[GGA-PBEsol] Po2S3O in Pn-3m (remark: doubtful: the cell and its end members may not have kept one structure): enthalpy of mixing ΔH_mix from the Fm-3m end members PoO2 and PoS2 = 238.9 meV atom⁻¹